Computed values

* monoclinic AsCdGeP (#9): N12 (remark: doubtful: the gap is so narrow that the bands may be inverted) hole eff. mass (directional harmonic avg.) 0.066 mₑ
* AuGa2Pt, (110) surface slab, ~9 Å thick, indexed on the ordered crystal's axes, outermost Ga replaced by Zn: HSE06 electron work function 4.18 eV
* orthorhombic LiMnO2 (lithium manganese(III) oxide) (#70), O_i^{0}, simulation box of 32 atoms: r2SCAN+rVV10 total spin moment per cell 0.000 μB, highest spin moment of any atom 3.361 μB
* VMoPd (P4/nmm): HSE06 calculated energy gap 0.00 eV